At the r²SCANh level, AlGaHgSe2Te2 (space group C2, No. 5) (remark: doubtful: it includes the strain energy of another functional's geometry) shows a ΔH_mix relative to HgGa2Se2Te2 (C2) and HgAl2Se2Te2 (C2) of 2.029 meV/atom.